Calculations on interstitial H near the interface of Al2O3 on As-terminated GaAs(001) (7.3 Å into the GaAs from interface 2, the lower As-terminated (001) face of GaAs against Al2O3, bonded to 1 As + 1 Ga at charge +1, bonded to 1 Ga at charge -1) with TASK (remark: one site in one model; its depth differs with its charge; the same calculation in HSE06 missed its lab check) yield a defect effective U parameter centered on charge state 0 of -0.56 eV.